r²SCAN+rVV10 run on FrVP₂S₇ (space group C2) finished: electron effective mass mn* (density of states) = 8.2 m₀, conduction band effective density of states Nc at 300 K = 5.9e+20 cm^-3, energy offset of the next same-spin conduction band = 0.93 eV, hole eff. mass = 5.1 m₀, mh* (DOS) = 3.6 m₀, hole effective density of states (Nv) at 300 K = 1.7e+20 cm^-3
r²SCAN with spin–orbit coupling run on ordered Hg₀.₅Cd₀.₅Te (space group Pnma) finished: valence-band spin-splitting energy = 0.00 meV, valence-band spin-splitting strength αv = 0.00 eV Å, energy separation of the spin-split conduction bands = 0.00 meV, SOC-induced spin-splitting parameter α (conduction band) = 0.00 eV Å